According to r2SCAN+D3(BJ), a (010)-oriented HfO4V surface in Cmmm (slab thickness = 13.2 Å) (remark: doubtful: it includes the strain energy of another functional's geometry) has a surface energy of 1.05 J/m².